| Crystal | Symmetry | System | Theory | Cell volume per atom [Å^3/atom] |
|---|---|---|---|---|
| tetragonal ordered Ge0.25Si0.75 | P-4m2 | +1.6% uniaxial strain along [100] | PBEsol | 20.8 |